Calculated properties

Compound	Symmetry	System	Method	Remark	Work function φ [eV]
Hf2NiGe2(001)	No. 12	film thickness 8.5 Å	PBEsol	-	3.97
Ba2La4Sb3O2(101)	No. 139	film thickness 9.7 Å	PBEsol	-	2.34
NbSi2C3(100)	No. 44	film thickness 9.4 Å	vdW-DF-cx	-	4.26
Zr2Co2Sn	Cmmm	(110) surface, 7.4 Å film	PBEsol	-	3.63
Ti2Ge	-	slab cut parallel to the (10-10) plane, ≈12 Å thick, Ti → W substitution at the outermost Ti sites	mBEEF	-	4.65
titanium monosilicide	-	slab cut parallel to the (010) plane, ≈8 Å thick, Ti → Hf substitution at the outermost Ti sites	r2SCAN+rVV10	-	3.62
Zr2AlSi2(010)	No. 15	film thickness 7.8 Å	optB88-vdW	doubtful: the k-mesh, or the interpolation on it, may be too coarse	3.68
Ta3Mo4(10-11)	No. 166	film thickness 11.4 Å	r2SCAN	-	3.84
CoPtCuAl5	-	slab cut parallel to the (110) plane, with a thickness of about 8 Å	LDA	-	4.84
FeCoNi(110)	No. 123	film thickness 5.2 Å	r2SCAN	-	4.52
V3CoNi2Si3(11-20)	No. 156	film thickness 3.7 Å	r2SCAN+rVV10	doubtful: the run may have ended in a false, metastable or unconverged electronic or spin state	4.56
Fe5Co(11-20)	No. 164	film thickness 7.9 Å	HSE06	-	4.86
BaZn2(110)	No. 74	film thickness 8.4 Å	HISS	-	2.66
Pb4CdS5(100)	No. 71	film thickness 6.1 Å	vdW-DF2	-	4.91
LaRhGa(100)	No. 129	film thickness 6.4 Å	PBEsol	-	3.17
InGa4Bi(11-20)	No. 191	film thickness 9.5 Å	PBEsol+D3	-	4.07
HfZr2NbN4(11-20)	No. 160	film thickness 7.9 Å	HSE06	-	3.11
Ta4Al2CN(11-20)	No. 164	film thickness 7.5 Å	r2SCAN	-	3.78
YPt2Cu2	I4/mmm	(100) surface, 7.5 Å film	r2SCAN+SOC	-	3.95
BaMg3	Fm-3m	(110) surface, 11.0 Å film	TM	-	2.45
Bi2S2Se	-	substitutional As impurity at the Se site (AsSe) in a sheet, sublattice concentration 1/7	r2SCAN	-	6.37
Zr2InN(001)	No. 63	film thickness 4.6 Å	HSEsol	-	3.48
Hf2In5	-	slab cut parallel to the (100) plane, ≈10 Å thick, In → Zn substitution at the outermost In sites	HSE06	-	3.87
HfZr2Zn3	P4/mmm	(110) surface, 9.3 Å film	SOGGA	-	4.10